formula & symmetry & case & theory & remark & result \\
\hline
(2×2)-O/Ru(0001) (0.25 ML, hcp hollow) & - & O atom (in O2; bonded to O, and to Ru of the surface) of reacted O3 (split into O (on Ru) and O2 (on Ru)), surface concentration Γ = 0.99 nm⁻² & RPBE ΔSCF on r2SCAN+rVV10 geometries & not checked against measurements; other products may be lower & ΔBE(O 1s) relative to O-bonded O in O3 gas, after adding the adsorbate-free surface work function Φ -6.09 eV \\
non-crystalline In–Ga–Zn oxide with [In]:[Ga]:[Zn] = 4:1:1 & - & O atom (of a hydroxyl; neighbours In at 2.06 Å (which has 5 O), In at 2.12 Å (6 O); H at 0.974 Å; 0.97 Å from the defect) at interstitial H (charge -1; as a hydroxyl; nearest metals Zn at 2.2 Å, In at 2.4 Å, In at 2.6 Å, Ga at 2.7 Å and Zn at 3.2 Å) & r2SCAN ΔSCF & a learned potential made the glass; the structure isn't a minimum in HSE06; metals trap two of the electrons, and in HSE06 such forms are almost never as stable as charge +1; includes a lasting rearrangement of the glass; without the cell's charged background, about 0.2 eV higher per unit of positive charge & O 1s core-level binding energy shift relative to the O average in the defect-free film 1.31 eV \\
quartz (silica) & P3221 & B incorporated on the Si sublattice complexed with an O-site vacancy, charge +1, atom: O with 1 B at 1.35 Å and 1 Si at 1.60 Å, 1.4 Å from the defect & r2SCAN ΔSCF & such values missed their lab check; an unsure alignment & O 1s core-level binding energy shift from the defect-free crystal 0.69 eV; O 1s initial-state CLS vs. defect-free bulk 0.59 eV \\
amorphous In-Ga-Zn oxide (In:Ga:Zn = 3:1:2) & - & O atom (neighbours Zn at 1.83 Å (which has 3 O), In at 2.09 Å (5 O), In at 2.11 Å (6 O); 2.98 Å from the defect) at an O vacancy (charge +2; the missing O was bonded to 2 In and 2 Zn; nearest metals Zn at 1.9 Å, In at 2.2 Å, In at 2.3 Å, Zn at 2.5 Å and In at 3.6 Å) & r2SCAN ΔSCF & not checked against measurements; a learned potential made the glass; without the cell's charged background, about 0.2 eV higher per unit of positive charge & O 1s core-level binding energy shift relative to the O average in the defect-free film 0.17 eV \\
TiN(001)/a-HfO2/TiN(001) stack & - & O atom (bonded to 2 Hf at 1.98 to 2.04 Å and 1 Ti at 2.22 Å; 2.2 Å into the amorphous HfO2 from the electrode's outer plane) in a stack & r2SCAN ΔSCF & atoms' shifts narrowly missed their lab check; one small model of the interface; the stack has a lower, rebuilt form; the shift's zero is unsure by a few tenths of an eV & O 1s core-level shift with respect to the mean binding energy in a-HfO2 3–5.5 Å from the metal -0.34 eV \\
interface model of monoclinic HfO2(001) on a-SiO2 & - & O atom (bonded to 1 Si at 1.62 Å and 2 Hf at 2.12 to 2.23 Å; at the interface) in a stack & PBEsol ΔSCF on HSE06 geometries & atoms' shifts narrowly missed their lab check; one small model of the interface & ΔE_B(O 1s) relative to the average inside monoclinic HfO2 0.58 eV; initial-state part of the O 1s shift (relative to the mean line inside the monoclinic HfO2) -0.11 eV; final-state (screening) part of the O 1s shift (relative to the mean line inside the monoclinic HfO2) 0.69 eV \\
non-crystalline In–Ga–Zn oxide with [In]:[Ga]:[Zn] = 2:1:3 & - & O atom (neighbours Zn at 1.94 Å (which has 4 O), In at 2.04 Å (5 O), In at 2.05 Å (5 O); 3.08 Å from the defect) at an O vacancy (charge 0; the missing O was bonded to 2 In and 1 Zn; nearest metals Zn at 1.7 Å, In at 1.9 Å, In at 2.1 Å, In at 3.3 Å and Zn at 3.5 Å) & LAK ΔSCF on r2SCAN geometries & not checked against measurements; a learned potential made the glass; it may ionize in a larger cell & O 1s core-level binding energy shift relative to the O average in the defect-free film -1.11 eV \\
Si(111) with an overlayer of SiO2 & - & O atom (bonded to 2 Si at 1.59 to 1.60 Å with an angle of 167°; 3.0 Å from the defect's centre; 5.9 Å into the amorphous SiO2 from the interface) at interstitial H (charge +1; 5.1 Å into the amorphous SiO2 from the interface) in a stack & PBEsol ΔSCF on HSE06 geometries & atoms' shifts narrowly missed their lab check; one small model of the interface & change in the same atom's O 1s binding energy on introducing the defect 0.76 eV; O 1s chemical shift due to initial-state effects, relative to the same atom in the defect-free system 0.80 eV; final-state term of ΔE_B(O 1s) relative to the same atom in the defect-free model -0.04 eV \\
amorphous HfO2 on monolayer MoS2 & - & O atom (bonded to 3 Hf at 2.00 to 2.30 Å; 3.5 Å from the defect's centre; 6.7 Å into the amorphous HfO2 from the interface) at an O vacancy (charge +2; 6.1 Å into the amorphous HfO2 from the interface) in a stack & PBEsol ΔSCF on HSE06+D3(BJ) geometries & atoms' shifts narrowly missed their lab check; one small model of the interface; includes a wider rearrangement of the stack & O 1s core-electron binding energy shift (ΔCEBE), zeroed at the interior average of the amorphous HfO2 film without the defect 0.33 eV; O 1s core-level shift in the initial-state approximation, relative to the average for atoms inside the amorphous HfO2 in the absence of the defect 0.36 eV; final-state shift ΔE_FS(O 1s) vs. the mean line inside a-HfO2 without the defect -0.03 eV \\
Si(001) with an overlayer of HfSiO4 & - & O atom (bonded to 3 Hf at 2.02 to 2.33 Å; 2.8 Å into the amorphous HfSiO4 from the interface) in a stack & HSE06 ΔSCF & atoms' shifts narrowly missed their lab check; one small model of the interface & O 1s CLS vs. mean BE inside a-HfSiO4 -1.05 eV \\
amorphous In-Ga-Zn oxide (In:Ga:Zn = 1:4:1) & - & O atom (neighbours Ga at 1.82 Å (which has 4 O), Ga at 1.89 Å (4 O), Zn at 2.01 Å (5 O); 3.13 Å from the defect) at an O vacancy holding one H (charge +1; as H on metal; the missing O was bonded to 3 Ga; nearest metals Ga at 1.8 Å, Ga at 2.3 Å, Ga at 2.8 Å, Ga at 3.0 Å and Ga at 3.1 Å) & LAK ΔSCF on r2SCAN geometries & not checked against measurements; a learned potential made the glass; without the cell's charged background, about 0.2 eV higher per unit of positive charge & O 1s core-level binding energy shift relative to the O average in the defect-free film -0.28 eV \\
Al2O3 on the As-terminated In0.5Ga0.5As(001) surface & - & O atom (bonded to 3 Al at 1.79 to 1.85 Å; 4.1 Å into the amorphous Al2O3 from the interface) in a stack & r2SCAN ΔSCF on HSE06 geometries & atoms' shifts narrowly missed their lab check; one small model of the interface; the alloy is an ordered stand-in & O 1s CLS vs. mean BE inside a-Al2O3 0.19 eV \\
amorphous InGaZnO4 & - & O atom (of a hydroxyl; neighbours Ga at 1.97 Å (which has 5 O), Ga at 2.09 Å (5 O), Zn at 2.35 Å (5 O); H at 0.971 Å; 0.97 Å from the defect) at interstitial H (charge -1; as a hydroxyl; nearest metals Ga at 2.5 Å, Ga at 2.5 Å, Ga at 2.8 Å, Ga at 2.9 Å and In at 3.0 Å) & HSE06 ΔSCF on r2SCAN geometries & a learned potential made the glass; metals trap two of the electrons, and in HSE06 such forms are almost never as stable as charge +1; includes a lasting rearrangement of the glass; without the cell's charged background, about 0.2 eV higher per unit of positive charge & O 1s core-level binding energy shift relative to the O average in the defect-free film 1.18 eV \\
orthorhombic Hf0.5Zr0.5O2 capacitor with W(001) electrodes and 6.0 excess oxygen atoms per nm² & - & O atom (bonded to 1 W at 2.02 Å and 2 Hf at 2.11 to 2.32 Å; 1.7 Å into the orthorhombic Hf0.5Zr0.5O2 from the electrode's outer plane that the polarization points away from) in a stack & r2SCAN ΔSCF & atoms' shifts narrowly missed their lab check; one small model of the interface; the stack has a lower, rebuilt form; the shift's zero is unsure by a few tenths of an eV & O 1s XPS chemical shift referenced to the mean line of atoms 3 to 5.5 Å from the metal in orthorhombic Hf0.5Zr0.5O2 -0.68 eV \\
non-crystalline In–Ga–Zn oxide with [In]:[Ga]:[Zn] = 1:1:2 & - & O atom (of a hydroxyl; neighbours Zn at 2.09 Å (which has 4 O), In at 2.32 Å (5 O); H at 0.975 Å; 0.98 Å from the defect) at an O vacancy holding two H (charge +2; as one H on metal and a hydroxyl; the missing O was bonded to 3 In and 1 Zn; nearest metals Zn at 1.9 Å, In at 2.0 Å, In at 2.3 Å, In at 2.9 Å and Zn at 3.7 Å) & HSE06 ΔSCF on r2SCAN geometries & a learned potential made the glass; without the cell's charged background, about 0.2 eV higher per unit of positive charge & O 1s core-level binding energy shift relative to the O average in the defect-free film 1.30 eV \\
O-enriched TiN(001)/monoclinic ZrO2(010)/TiN(001) heterostructure (O excess of 5.5 nm⁻²) & - & O atom (bonded to 1 Ti at 1.77 Å and 1 Zr at 1.99 Å with an angle of 143°; 3.9 Å from the defect's centre; 1.8 Å into the monoclinic ZrO2(010) from the electrode's outer plane) at Al on Zr's site (3.4 Å into the monoclinic ZrO2(010) from the electrode's outer plane) in a stack & LAK ΔSCF on r2SCAN geometries & atoms' shifts narrowly missed their lab check; one small model of the interface; includes a wider rearrangement of the stack; atoms move off their sites; the shift's zero is unsure by a few tenths of an eV & ΔE_B(O 1s) with respect to the mean E_B 3 to 5.5 Å from the metal in monoclinic ZrO2(010) without the defect -0.85 eV \\
4H-silicon carbide & P63mc & interstitial C complexed with O in an interstitial position, 4H polytype, charge 0, on the C site with 4 Si at 1.88 to 1.90 Å, atom: O with 1 C at 1.48 Å and 2 Si at 1.66 to 1.74 Å, part of the defect & PBEsol ΔSCF on r2SCAN geometries & such values missed their lab check & O 1s core-level binding energy shift relative to substitutional O on the C site in charge state +2 -0.86 eV \\
non-crystalline In–Ga–Zn oxide with [In]:[Ga]:[Zn] = 2:1:2 & - & O atom (neighbours Zn at 2.00 Å (which has 4 O), Zn at 2.03 Å (4 O), In at 2.08 Å (4 O), In at 2.20 Å (5 O); 2.93 Å from the defect) at an O vacancy (charge 0; the missing O was bonded to 2 In and 2 Zn; nearest metals Zn at 1.8 Å, In at 1.9 Å, Zn at 2.2 Å, In at 2.5 Å and In at 2.9 Å) & r2SCAN ΔSCF & not checked against measurements; a learned potential made the glass; it may ionize in a larger cell & O 1s core-level binding energy shift relative to the O average in the defect-free film 0.46 eV \\
Si(100)-(2×1) with two H atoms per dimer, one at each end & - & O atom (in C3H6O2; bonded to H and C) of reacted EtCOOH (inserted into a surface Si-Si bond), surface concentration Γ = 0.85 nm⁻² & PBEsol ΔSCF on r2SCAN+rVV10 geometries & not checked against measurements; other products may be lower & core-level O 1s binding-energy shift (relative to O bonded to H and C in gaseous EtCOOH) -2.47 eV \\
amorphous InGaZnO4 with an amorphous Al2O3 overlayer & - & O atom (bonded to 3 Al at 1.78 to 1.89 Å; 2.9 Å from the defect's centre; 5.3 Å into the amorphous Al2O3 from the interface) at an O vacancy with added Cl (charge +1; 5.2 Å into the amorphous Al2O3 from the interface) in a stack & HSE06 ΔSCF & atoms' shifts narrowly missed their lab check; one small model of the interface & change in the same atom's O 1s binding energy on introducing the defect 0.73 eV \\
wurtzite zinc oxide & - & Ga incorporated on the Zn sublattice complexed with N incorporated on the O sublattice, charge 0, atom: O with 1 Ga at 1.90 Å and 3 Zn at 2.00 to 2.03 Å, 1.9 Å from the defect & HSE06 ΔSCF on r2SCAN geometries & such values missed their lab check & O 1s core-level binding energy shift from the defect-free crystal 0.48 eV \\
a-Al2O3 between two W(110) contacts (6.2 extra O/nm²) & - & O atom (bonded to 1 Al at 1.74 Å and 3 W at 2.03 to 2.41 Å; 1.2 Å outside the electrode's outer plane) in a stack & PBEsol ΔSCF on r2SCAN geometries & atoms' shifts narrowly missed their lab check; one small model of the interface; the stack has a lower, rebuilt form; the shift's zero is unsure by a few tenths of an eV & O 1s core-level shift with respect to the mean binding energy in a-Al2O3 3–5.5 Å from the metal -0.47 eV; initial-state contribution to the O 1s core-level shift relative to the mean line in the amorphous Al2O3 at 3 to 5.5 Å from the metal 0.90 eV; final-state contribution to the O 1s core-level shift relative to the mean line in amorphous Al2O3 3 to 5.5 Å from the metal -1.37 eV \\
non-crystalline In–Ga–Zn oxide with [In]:[Ga]:[Zn] = 4:2:3 & - & O atom (neighbours Zn at 2.04 Å (which has 3 O), Zn at 2.08 Å (4 O), In at 2.19 Å (6 O), In at 2.22 Å (6 O); 2.57 Å from the defect) at an O vacancy holding one H (charge -1; as H on metal; the missing O was bonded to 2 In and 2 Zn; nearest metals Zn at 1.8 Å, Zn at 1.9 Å, In at 2.1 Å, In at 2.5 Å and Zn at 3.6 Å) & r2SCAN ΔSCF & not checked against measurements; a learned potential made the glass; it may ionize in a larger cell; metals trap two of the electrons, and in HSE06 such forms are almost never as stable as charge +1; without the cell's charged background, about 0.2 eV higher per unit of positive charge & O 1s core-level binding energy shift relative to the O average in the defect-free film -0.51 eV \\
atomistic model 2 of the all-amorphous SiO2-on-InGaZnO4 stack & - & O atom (bonded to 2 Ga at 1.93 to 1.99 Å and 2 Zn at 2.11 Å; 3.9 Å from the defect's centre; 3.9 Å into the amorphous InGaZnO4 from the interface) at N on O's site with added H (charge 0; 0.6 Å into the amorphous InGaZnO4 from the interface) in a stack & HSE06 ΔSCF & atoms' shifts narrowly missed their lab check; one small model of the interface & change in the same atom's O 1s binding energy on introducing the defect -0.03 eV \\